| formula | space group | case | theory | result |
|---|---|---|---|---|
| trigonal NbTi5C6 | P-3m1 | +3% uniaxial strain along [0001] | DFT-HSE06 | density of states within about 0.4 eV of the Fermi energy 0.162 states/eV per atom; strain energy 14.70 meV atom⁻¹; applied uniaxial stress (σ > 0 for tension) 15.15 GPa |
| monoclinic SrGeAs2O8 | C2/m | - | vdW-DF-cx | calculated direct band gap 2.767 eV |
| orthorhombic B4P2AsSb | Pmm2 | at 10 GPa | DD-r2SCANH | calculated energy band gap 1.25 eV |
| monoclinic Sn2HfSiO8 | C2/m | - | DFT (LDA) | electron effective mass 0.32 m_e |